r2SCAN gives NaB2F7 [Cm] a formation energy per atom of -3.09 eV/atom.